Calculations on the reaction Ni(acac)2* → Ni(CH3C(O)CC(CH3)O)(acac)* + H* on Al/Ni-terminated NiAl(110) precovered with 1.8 acac per nm² (1.64 nm² cell, acac: acetylacetonate) with rev-vdW-DF2 (remark: this method missed its lab check on clean surfaces' barriers) yield a transition-state energy relative to the adsorbed reactant of 0.98 eV and a transition-state energy relative to the gas-phase reactant of -0.64 eV.

With rev-vdW-DF2, we obtain for an ordered monolayer of the alcohol C10H5F17O (R-OH → RO* + H*, R = 1H,1H,2H,2H-perfluorodecyl, H* on a surface anion) on HfO2(-111) (monoclinic, clean surface) (Γ = 2.29 molecules nm⁻², 1/cell) a no. of gauche bonds in tails of 1 per cell, a ⟨N_bonds⟩ (molecule–surface) of 2 per molecule, an O–Hf adsorption bond length (O of the molecule, Hf of the surface) of 2.01 Å and a F–Hf adsorption bond length (F of the molecule, Hf of the surface) of 2.63 Å.

With HSE06 ΔSCF on r²SCAN geometries, we obtain for an O atom (neighbours Zn at 1.98 Å (which has 4 O), In at 2.09 Å (5 O), In at 2.30 Å (6 O), In at 2.31 Å (5 O); 2.71 Å from the defect) at interstitial H (charge -1; as H on metal; nearest metals In at 1.8 Å, In at 2.6 Å, In at 2.7 Å, In at 3.0 Å and In at 3.1 Å) in amorphous InZnO_x (In/Zn = 5/1) (remark: not checked against measurements; a learned potential made the glass; usually not the lowest form at this charge; without the cell's charged background, about 0.2 eV higher per unit of positive charge) an O 1s chemical shift in binding energy, referenced to the average of all O sites in the defect-free film of 0.07 eV.

With transition-state theory on optB88-vdW//r²SCAN+rVV10, we obtain for the reaction N-H* + Hf(NMe2)4 → N-Hf(NMe2)3* + HNMe2 (Hf(NMe2)4 = tetrakis(dimethylamido)hafnium) at a full inhibitor layer of 2,2,6,6-tetramethyl-3,5-heptanedione (enol) (bound by Hthd + NH2* → C11H19O2* + NH3; 1.7 per nm²), less one molecule per cell, on amorphous Si3N4 with surface densities of 4.3 NH2 and 4.3 NH per nm² (surface cell area 1.16 nm², p = 10 Pa) (remark: not checked against measurements; its edge-sharing tetrahedra may be unusually reactive; one patch of a glass that a learned potential made; the reference layer relaxed to a lower form; the slab has a lower form; with estimated vibrations) an Arrhenius Ea of the reaction from the adsorbed state at 250 °C of 1.14 eV, a log k (base 10, k in s⁻¹) for the surface reaction from the adsorbed state at 250 °C of -3.6, a log10 of the reverse rate constant in s⁻¹ at 250 °C of 3.8 and a log10 of the reactive sticking coefficient at 250 °C of -10.6.

With PBEsol ΔSCF on r²SCAN+rVV10 geometries, we obtain for an F atom (bonded to Si of the surface; one of 2 alike) of reacted F2 (split into 2 × F (on Si)) on Si(111), with one H on each top Si atom (coverage 0.87 per nm²) (remark: not checked against measurements; other products may be lower) a F 1s CLS vs. F-bonded F in gas-phase F2 of -6.66 eV.

With r²SCAN+rVV10, we obtain for a shorted capacitor of polar (Pca21) HfO2 (111) between N-ended MoN(0001) electrodes (6 cation planes thick, NiAs-type MoN strained to fit the film, abrupt single-domain model, polarization counted from cubic fluorite, at the interface that the polarization points toward) (remark: not checked against measurements; the electrode is strained by up to 5.9%; an electrode reconstructed) a distance along the interface normal from the film's last cations to the 1st electrode layer of 2.16 Å, a buckling of the first electrode layer of 0.18 Å, a total Bader charge in the interface-side half of the electrode slab of -3.43 e/nm², a mean Bader charge on the outermost oxygen atoms of the film of -1.06 e and a max. height of film O above the film's terminating cation layer of 0.91 Å.

Calculations on the reaction O-H* + Si2Cl6 → O-Si(SiCl3)Cl2* + HCl (first ligand exchange; SiCl3 = trichlorosilyl) on α-Al2O3(0001), hydroxylated, 15.3 bridging OH groups/nm² (A = 1.37 nm² per surface cell) with HSE06-D3(BJ)//r²SCAN+rVV10 (remark: not checked against measurements; that state lies past the path's highest saddle) yield an adsorption energy before reaction (negative if bound) of -0.86 eV.

With DD-r²SCAN, we obtain for the H-O pair (H_i–O_i) in A-La2O3 (most stable configuration of each charge state) (remark: not checked against measurements) an algebraically smallest eigenvalue of Pij, the elastic dipole tensor, in the +1 charge state with EF at the valence-band edge (positive if the crystal expands) of 9.2 eV, a middle eigenvalue of the elastic dipole tensor, charge state +1, EF at the valence band maximum (positive for lattice expansion) of 16.4 eV and a largest eigenvalue of the defect force-dipole tensor at charge +1, with the Fermi level at the valence band edge (positive when the defect expands the lattice) of 22.1 eV.